Q: What does ωB97M-V//ωB97X-D3(BJ) give for the gas-phase ion-pair formation e⁻ + GaMe2(O2CH) → GaMe(O2CH)⁺ + CH3⁻ + e⁻ (remark: not checked against measurements)?
A: The 0 K thermochemical threshold energy is 9.95 eV.

Q: What does CCSD(T)//ωB97X-D3(BJ) give for dissociative ionization of gaseous LaI3 into LaI2 + I⁺ + 2 e⁻ by electron impact (remark: not checked against measurements; includes a large, rough spin-orbit shift)?
A: The 0 K thermochemical threshold energy is 14.11 eV.

Q: What does PBE0-D3(BJ)//ωB97X-D3(BJ) give for the gas-phase dissociative ionization e⁻ + tBuF → CH3CFCH3 + CH3⁺ + 2 e⁻ (parent molecule: tert-butyl fluoride)?
A: The 0 K thermochemical threshold energy is 13.62 eV.

Task: estimate the r2SCAN-D4//ωB97X-D3(BJ) result for the gas-phase dissociative ionization e⁻ + SnMe3(SMe) → SnMe2(SMe) + CH3⁺ + 2 e⁻ (remark: not checked against measurements).
Answer: 0 K thermochemical threshold energy 12.72 eV

Task: estimate the PBE0-D3(BJ)//ωB97X-D3(BJ) result for the gas-phase ion-pair formation e⁻ + GaMe(NCO) → GaMe⁺ + NCO⁻ + e⁻ (remark: not checked against measurements).
Answer: 0 K thermochemical threshold energy 7.26 eV

Q: What does B2GP-PLYP-D3(BJ)//ωB97X-D3(BJ) give for the dissociative attachment process e + PHBr2 → H + PBr2⁻ in the gas phase (remark: not checked against measurements)?
A: The 0 K thermochemical threshold energy is 1.20 eV.

Q: What does CCSD(T)//ωB97X-D3(BJ) give for ion-pair production in the gas phase (e + HfOF → HfO⁺ + F⁻ + e) (remark: not checked against measurements)?
A: The 0 K thermochemical threshold energy is 10.22 eV.

Q: What does PBE0-D3(BJ)//ωB97X-D3(BJ) give for the gas-phase dissociative electron attachment e⁻ + ZnEtI → ZnEt + I⁻ (remark: not checked against measurements)?
A: The 0 K thermochemical threshold energy is 0.45 eV.

Q: What does PBE0-D3(BJ)//ωB97X-D3(BJ) give for the gas-phase dissociative ionization e⁻ + ZrCl4(OMe2) → ZrCl3(OMe2) + Cl⁺ + 2 e⁻ (remark: not checked against measurements)?
A: The 0 K thermochemical threshold energy is 17.64 eV.

Q: What does PBE0-D3(BJ)//ωB97X-D3(BJ) give for the polar dissociation of an isolated HfCl2(NH3) molecule to HfCl2⁻ and NH3⁺ by electron impact (remark: not checked against measurements)?
A: The 0 K thermochemical threshold energy is 9.62 eV.

Task: estimate the ωB97M-V//ωB97X-D3(BJ) result for the gas-phase ion-pair formation e⁻ + Mn(MeCp)(CO)2 → Mn(MeCp)(CO)⁻ + CO⁺ + e⁻ (remark: not checked against measurements; a ground state's spin is unsure; spin-contaminated).
Answer: 0 K thermochemical threshold energy 14.70 eV

Q: What does B2GP-PLYP-D3(BJ)//ωB97X-D3(BJ) give for the Sc(SiH3)Cl + Cl⁻ channel of DEA to gaseous Sc(SiH3)Cl2 (remark: not checked against measurements)?
A: The 0 K thermochemical threshold energy is 1.81 eV.

Q: What does PBE0-D3(BJ)//ωB97X-D3(BJ) give for the gas-phase dissociative ionization e⁻ + SiH3(OCH2CF3) → SiH2(OCH2CF3)⁺ (rearranged) + H + 2 e⁻ (remark: not checked against measurements)?
A: The 0 K thermochemical threshold energy is 10.32 eV.

Task: estimate the ωB97M-V//ωB97X-D3(BJ) result for the dissociative attachment process e + GaH2F → H + GaHF⁻ in the gas phase (remark: not checked against measurements).
Answer: 0 K thermochemical threshold energy 1.58 eV

Q: What does CCSD(T)//ωB97X-D3(BJ) give for the gas-phase dissociative electron attachment e⁻ + NbCl → Nb + Cl⁻ (remark: not checked against measurements)?
A: The 0 K thermochemical threshold energy is 0.99 eV.

Q: What does CCSD(T)//ωB97X-D3(BJ) give for the reaction SiCl3(OH)(g) + e⁻ → SiCl3(g) + OH⁺(g) + 2e⁻ (remark: not checked against measurements)?
A: The 0 K thermochemical threshold energy is 18.51 eV.